Simulation summary

Compound & Functional & Remark & σ[E(OH + 2 adjacent trapped e⁻) − E(hydride)] across sites for q = -1 [eV] \\
\hline
H_i in a-Ga-Zn-O (Ga:Zn = 2:1) & HISS & a learned potential made the glass; not checked against measurements; some of its traps are shallow in r2SCAN, and may ionise in a larger cell & 0.47 \\
interstitial H in amorphous In-Zn oxide (In:Zn = 1:3) & HSE06 (relaxed in HSE06) & a learned potential made the glass; not checked against measurements; some of its traps are shallow in r2SCAN, and may ionise in a larger cell & 0.45 \\
interstitial H in amorphous In-Ga-Zn oxide (In:Ga:Zn = 1:3:2) & HSE06 (relaxed in HSE06) & a learned potential made the glass; not checked against measurements; some of its traps are shallow in r2SCAN, and may ionise in a larger cell & 0.36 \\
interstitial H in amorphous In-Zn oxide (In:Zn = 1:2) & HSE06 (relaxed in HSE06) & a learned potential made the glass; not checked against measurements; some of its traps are shallow in r2SCAN, and may ionise in a larger cell & 0.50 \\